MACE-MPA-0 (machine-learned potential) run on AuAl [P-31m], Tl substituting for Al, 1 in 18 finished: ΔE_sub = 1.14 eV
MACE-MPA-0 (machine-learned potential) run on Ag1 La1 O1 Se1 [P4/nmm] finished: atomic volume = 20.1 Å3/atom
r²SCAN run on Ag2 In1 Sr2 [C2/c] finished: atomic volume = 28.3 Å3/atom
r²SCAN run on As1 Cr1 Pd1 [Pnma], (001) surface, 3.8 Å film finished: net magnetization = 1.26 μB/atom
GGA-PBEsol run on ordered Li2S0.5Se0.5 [P4/mmm], nitrogen dopant on a sulfur site, 1 in 4 finished: ΔE_sub = 4.75 eV
GGA-PBEsol run on Mg1 S2 Se2 Zn3 [P3m1], silver dopant on a zinc site (site 4 of 6), 1 in 18 finished: ΔE_sub = 2.04 eV
r²SCAN run on Ti6C5O [C2/m], neutral Ti vacancy (site 2 of 2), 36-atom cell finished: density of states within about 0.4 eV of the Fermi energy = 0.208 states/eV per atom
PET-OMAD-S (machine-learned potential) run on Ag1 Pt5 Si1 [P4/mmm], neutral hydrogen interstitial, 28-atom cell, from the pure elements finished: defect formation energy = -0.11 eV
r²SCAN run on Mo7 V1 [R-3m], hafnium dopant on a vanadium site, 1 in 4 finished: cell length a = 8.887 Å, unit-cell edge length c = 10.89 Å, mean dopant–neighbour distance over the 8 closest atoms = 2.774 Å, relative change in volume per atom = 1.329 %
optB88-vdW run on Li3HTeO4 [P21/m], Pb substituting for Li (site 1 of 2), 1 in 12 (remark: doubtful: it includes the strain energy of another functional's geometry) finished: ΔE_sub = 4.30 eV
MS1 run on Al9 Ba1 Mn2 [P6/mmm], tin dopant on an aluminum site (2-fold site), 11.1% Sn finished: density of states within about 0.4 eV of the Fermi energy = 0.365 states/eV per atom, near-EF spin polarization = -39.90 %, net spin magnetic moment per cell = 2.643 μ_B, largest local magnetic moment (spin contribution) = 1.489 μ_B
TASK run on Bi1 P1 Sc2 [R-3m], neutral oxygen interstitial, 28-atom cell finished: density of states within about 0.4 eV of the Fermi energy = 0.354 states/eV per atom
GGA-PBEsol run on Co8 Ti1 [I4/mmm] finished: heat of formation = -0.09 eV atom⁻¹
HSE run on As2 Bi1 Sb1 Sr4 Zn2 [Cm] finished: calculated electronic band gap = 0.65 eV
r2SCAN+D3(BJ) run on ZrBr2 [R-3], (10-11) surface, 14.5 Å film finished: surface energy γ = 0.07 J m⁻²
PET-OMat-S (machine-learned potential) run on Pd1 Se1 Te1 [P21/m], (010) surface, 5.9 Å film finished: surface energy γ = 0.54 J m⁻²
DFT-LDA run on Sn2GeS2Se4 [P3m1], Bi substituting for Sn (next to 3 S and 3 Se), 1 in 8 (remark: doubtful: it relaxed to a cell whose proportions differ from the given one's by over 8%) finished: ΔE_sub = 1.00 eV
GGA-PBEsol run on In2 Te1 [C2/m], (001) surface, 6.2 Å film finished: average distance from each atom to its closest neighbor = 2.987 Å, distance between the top and bottom atomic planes of the slab = 3.281 Å, minimum distance between any two atoms = 2.943 Å
DFT-LDA run on CoAuAgSn2 [P3m1], (11-20) surface, 4.3 Å film (remark: doubtful: it includes the strain energy of another functional's geometry) finished: surface energy γ = 1.03 J m⁻²
GGA-PBEsol run on S2 Sb1, bismuth dopant on a sulfur site (next to 1 Sb) in a sheet, 1 in 20 (remark: doubtful) finished: ionisation energy = 4.43 eV
PBEsol+DMFT run on Sb1 Se8 V4 [F-43m] finished: calculated electronic band gap = 0.00 eV
SevenNet-0 (machine-learned potential) run on Cd1 Na1 Rb1 Se2 [Cccm] finished: θD^el = 119.9 K
r2SCAN+rVV10 run on trigonal LiNbO3, gallium dopant on a niobium site, 1 in 8 finished: net spin magnetic moment per cell = 2 μ_B, largest local magnetic moment (spin contribution) = 0.509 μ_B
HSE06+D3(BJ) run on Hf2 Se4 Ta1 Te2 [P3m1], neutral missing selenium atom (site 3 of 4), 36-atom cell, from the pure elements (remark: doubtful: it includes the strain energy of another functional's geometry) finished: defect formation energy = 4.44 eV
rev-vdW-DF2 run on Ga3 Hf1 Zn3 [R-3m] finished: density of states within about 0.4 eV of the Fermi energy = 0.283 states/eV per atom
DFT-LDA run on TlSe-type KInS2, neutral missing potassium atom, 32-atom cell, from the pure elements (remark: doubtful: it includes the strain energy of another functional's geometry) finished: defect formation energy = 3.74 eV
HSE run on Pb1 Se2 Sn1 [R3m], isolated sheet, 1 layer finished: calculated minimum direct energy gap = 1.497 eV
HSE run on Ga1 Pt3 Sc4 [R-3m], (11-20) surface, 11.6 Å film finished: calculated electronic band gap = 0.00 eV
SevenNet-0+D3(BJ) (machine-learned potential) run on S1 Sb6 Se3 Te5 [Cm] (remark: without LO-TO splitting) finished: maximum zone-center phonon frequency (no LO-TO splitting) = 181 cm⁻¹
vdW-DF-cx run on Ga2 Mg1 Ru1 Sc4 [R-3m] finished: density of states within about 0.4 eV of the Fermi energy = 0.474 states/eV per atom
r2SCAN+D3(BJ) run on F5 H2 K2 O1 V1 [C2/c] finished: largest local magnetic moment (spin contribution) = 1.620 μ_B
HSE run on Mn3TeO8 [C2/m], N substituting for O (site 1 of 3), 12.5% N (remark: not the ground state) finished: net spin magnetic moment per cell = 10 μ_B, largest local magnetic moment (spin contribution) = 3.440 μ_B